Simulation summary

Formula, Space group, Method, Remark, Excess enthalpy over a mechanical mixture of Cm InAl5N6 and Cm InB5N6 [meV/atom]
monoclinic InAl2B3N6, #8, GGA-PBE, doubtful: it includes the strain energy of another functional's geometry, 241.1